Simulation summary

crystal & symmetry & case & method & remark & result \\
\hline
tetragonal Cu$_{2}$P$_{2}$Y & No. 129 & - & PET-OMat-S (machine-learned potential) & - & average volume per atom 16 Å^3/atom \\
Hf2ZrRh & P4/mmm & neutral Hf-on-Rh antisite, 32-atom cell, from the pure elements & r²SCAN+SOC & doubtful: it includes the strain energy of another functional's geometry & formation energy 3.1 eV \\
glaserite-type NaO$_{8}$Rb$_{3}$Ru$_{2}$ & - & $\mathrm{Na_{i}}^{×}$, simulation box of 28 atoms & DFT (PBEsol) & - & total magnetization of the cell 7 Bohr magnetons; maximum local spin moment 0.845 Bohr magnetons \\
orthorhombic Br$_{2}$CsF$_{2}$Rb & No. 63 & - & DFT (PBEsol) & - & polycrystalline transverse sound velocity 1.381 km s⁻¹; θ$_{D}$ from elastic constants 151.4 K \\
tetragonal Au$_{4}$Mg$_{2}$Ni & No. 139 & $\mathrm{Li_{Ni}}$, site fraction 1/4 & DFT (PBEsol) & - & D(E) averaged from about 0.4 eV below to about 0.4 eV above E$_{F}$ 0.332 states/eV per atom \\
tetragonal InPd$_{2}$Yb$_{2}$ & No. 127 & $\mathrm{V_{Yb}}^{×}$, simulation box of 40 atoms & hybrid DFT (HSE06) & doubtful & D(E) averaged from about 0.4 eV below to about 0.4 eV above E$_{F}$ 0.336 states/eV per atom \\
LuBiO4 & P2/c & - & DFT (PBEsol) & - & average volume per atom 13 Å^3/atom \\
Ti$_{2}$CrIr & P4/mmm, tetragonal & manganese substituting for chromium, x_Mn = 12.5% & DFT (r2SCAN) & doubtful & total magnetization of the cell 6.04 Bohr magnetons \\
tetragonal Os$_{2}$PuSi$_{2}$ & No. 139 & - & DFT (PBEsol) & - & D(E) averaged from about 0.2 eV below to about 0.2 eV above E$_{F}$ 2.059 states/eV per atom; DOS spin polarization near E$_{F}$ 72.21 %; maximum local spin moment 4.783 Bohr magnetons \\
triclinic C$_{6}$Hf$_{4}$TaV & No. 1 & neutral vanadium antisite on the Hf site (site 3 of 4), simulation box of 36 atoms & mBEEF & - & D(E) averaged from about 0.4 eV below to about 0.4 eV above E$_{F}$ 0.326 states/eV per atom \\
BaSrAg2P2 & P-3m1 & S substituting for P, 1 in 8 & hybrid DFT (HSE06) & - & theoretical width of the largest electronic gap close to E$_{F}$ 0.604 eV; theoretical HOMO-LUMO gap 0.000 eV \\
VMo2CrN4 & P3m1 & (11-20) surface, 6.9 Å film & GAM & - & vacuum work function 4.0 eV \\
tetragonal Ga$_{3}$PtSr & No. 107 & - & DFT (PBEsol) & - & D(E) averaged from about 0.4 eV below to about 0.4 eV above E$_{F}$ 0.423 states/eV per atom \\
trigonal AgAl$_{3}$NiPt & No. 156 & $\mathrm{V_{Pt}}^{×}$, supercell size: 24 atoms, reference: pure elements & PET-OMAD-S (machine-learned potential) & - & formation energy 1.3 eV \\
tetragonal Nb$_{6}$RhW & No. 139 & $\mathrm{V_{Nb}}^{×}$ (8-fold site), supercell size: 32 atoms, reference: pure elements & DFT (r2SCAN) & - & formation energy 3.3 eV \\
FrKScAgCl6 & F-43m & - & DFT (r2SCAN) & - & harmonic average of the effective mass of holes over crystal directions 0.947 m₀ \\
hexagonal GaN$_{2}$SZr$_{4}$ & No. 187 & $\mathrm{Bi_{Zr}}$ (site 2 of 2), site fraction 1/16 & r²SCAN+SOC & doubtful & substitution energy E$_{sub}$ 3.5 eV \\
cubic FeMn$_{2}$Sn & No. 216 & - & hybrid DFT (HSE06) & - & theoretical energy gap 0.0 eV \\
trigonal C$_{4}$HfSi$_{2}$Ta(11$\bar{2}$0) & No. 156 & film thickness 6.5 Å & rMS-RPBEl & - & valence band maximum below the vacuum level 3.7 eV \\
tetragonal Ge$_{2}$PtZr$_{2}$(100) & No. 127 & film thickness 9.8 Å & hybrid DFT (HSE06) & - & vacuum work function 3.5 eV \\
monoclinic HfO$_{7}$Sc$_{2}$Si & No. 8 & $\mathrm{V_{Hf}}^{×}$, supercell size: 44 atoms, reference: pure elements & hybrid DFT (HSE06) & - & formation energy 17.1 eV \\
orthorhombic CHf$_{2}$NZr$_{2}$(100) & No. 65 & film thickness 11.3 Å & GAM & doubtful: it includes the strain energy of another functional's geometry & surface energy 2.3 J/m^2 \\
tetragonal AgAuH$_{6}$Rb$_{2}$(100) & No. 139 & film thickness 5.8 Å & LAK & - & CBM depth below vacuum 1.7 eV \\
trigonal Ga$_{6}$RhY$_{2}$ & No. 147 & $\mathrm{Rh_{Y}}^{×}$, supercell size: 27 atoms, reference: pure elements & hybrid DFT (HSE06) & doubtful: it includes the strain energy of another functional's geometry & formation energy 1.5 eV \\